Computed values

| crystal | space group | case | functional | ionisation energy [eV] |
|---|---|---|---|---|
| Y2CI2 | P-3m1 | sheet, 3 layers | optB86b-vdW | 5.2 |